DFT results

HSE06, of the electrons alone, at long wavelengths gives Lu$_{4}$Li$_{4}$K$_{2}$O$_{9}$ in C2/m an optical birefringence of 0.090 and an index of refraction (n) of 1.800.

r²SCAN gives Ga$_{5}$ZnTa$_{2}$ in P$\bar{4}$m2 a G of 100 GPa and an E-modulus of 244 GPa.

r²SCAN predicts that Hf$_{5}$Lu$_{2}$N$_{8}$ in I4/mmm has an energy width ΔE of the transparent range above the lowest plasmon resonance of 0.68 eV, a spectral width of the hyperbolic region of 0.17 eV, a CIELAB chroma of 25, a CIE 1976 lightness (L*) of 41, an a* (+ red, − green) of 1 and a color coordinate b* of -25.

an optimally tuned hybrid with spin-orbit coupling gives dolomite-type BaTiB$_{2}$O$_{6}$ a calculated bandgap of 5.38 eV.

r²SCAN predicts that HgBeSe2 in I-42d has a magnetization M of 0.00 μB per atom.

r²SCAN predicts that ordered Sn$_{1.5}$Ge$_{0.5}$O$_{3}$ in R3 has a magnetization M of 0.00 μB per atom.

HSE06 predicts that TlPF$_{6}$ in C2/c has a calculated minimum direct band gap of 7.49 eV and a calculated band gap with SOC of 6.75 eV.

r²SCAN predicts that Hf$_{2}$ON$_{2}$ in P1 has a magnetization M of 0.00 μB per atom.

r²SCAN predicts that PtMnGe in F$\bar{4}$3m has an incompressibility of 125 GPa.

r2SCAN+rVV10 gives Al$_{4}$AgNaK$_{2}$S$_{8}$ in P2$_{1}$2$_{1}$2$_{1}$ an atomic volume of 22.5 Å3/atom.

Boltzmann transport at a constant relaxation time (r2SCAN's bands fitted to HSE06's, with spin-orbit coupling) gives AgCuB2Se4 in I-4 (temperature: 900, bands: hse06, doping: 19) a Seebeck coefficient at 900 K and an electron concentration of 10¹⁹ cm⁻³ in the constant relaxation time approximation of -419 uV/K, a conductivity effective mass m*$_{c}$ for 10¹⁹ cm⁻³ n-type doping at 900 K of 0.53 m_0, a complexity factor at 900 K under 10¹⁹ cm⁻³ electron doping of 2.1, a peak thermoelectric power factor (PF) for electrons at 900 K with a constant relaxation time of 10 fs of 76.7 μW/(cm K²), a best-axis power factor S²σ at optimal electron doping at 900 K for a relaxation time of 10 fs of 79.1 μW/(cm K²) and a peak σS² along the most favorable axis relative to σS² along the least favorable axis at equal n-type doping (900 K) of 1.0.

r²SCAN gives Hf6Al7 in R-3m a calculated bandgap of 0.00 eV.

r²SCAN predicts that SiO2 in Ia-3d has a crystal density of 2.30 g/cm^3, a ΔE vs. competing phases of 14 meV/atom and a cohesive energy (E$_{coh}$) of 6.46 eV atom⁻¹. Experimentally, SiO2 (amorphous, fused quartz glass) has a density of 2.2 g/cm³ (293 K). Experimentally, SiO2 (quartz, P3121) has a cohesive energy of 1851 kJ/mol (0 K).

r²SCAN predicts that ZnNb$_{3}$N in Cmcm has an atomic volume of 14.4 Å3/atom.

PBEsol gives V$_{3}$B$_{8}$ in C2/m a ΔE$_{f}$ of -0.61 eV atom⁻¹.

r²SCAN gives the (213) surface plane of trirutile MgBi$_{2}$O$_{6}$ a surface energy per unit area of 1.02 J/m^2.

r²SCAN predicts that TiAl$_{2}$O$_{5}$ in Pnma has a G of 74 GPa and an E-modulus of 190 GPa. In experiments on TiAl2O5 (Cmcm), the Young's modulus is 18 GPa (300 to 1260 K, mean over range, likely microcracked ceramic).

r2SCAN+rVV10 gives Fr$_{4}$SF$_{2}$ in Cmmm an incompressibility of 17 GPa.

HSE06 gives ordered Hg$_{0.25}$Zn$_{0.75}$Te in I$\bar{4}$2m a calculated bandgap of 1.63 eV.

r²SCAN predicts that the (114) surface plane of InRh$_{2}$Sc in I4/mmm has a surface energy per unit area of 1.57 J/m^2.

r²SCAN gives AgBS2 in I-42d an electronic dielectric permittivity ε$_{el}$ (r2SCAN meta-GGA) of 7.08.

r2SCAN+rVV10 predicts that Ta2ReMn in Fm-3m has an atomic volume of 15.2 Å3/atom.

the Boltzmann equation for a metal (r2SCAN, scaled by Ziman's formula, with PBEsol's spin-orbit correction) predicts that Mo$_{2}$Ta in Cmcm has a Ziman resistivity ρ$_{e}$-ph at T = 77 K (r²SCAN plus SOC correction, if any) of 0.57 micro-ohm cm.

r2SCAN+rVV10 predicts that PdCs$_{2}$P$_{2}$ in Cmcm has a magnetization M of 0.00 μB per atom.